gas-phase dissociative ionization e⁻ + MoO2Cl(OMe) → MoO2Cl + OCH3⁺ (rearranged) + 2 e⁻
functional: r²SCAN-D4//ωB97X-D3(BJ)
remark: not checked against measurements
thermochemical threshold E_th(0 K): 11.61 eV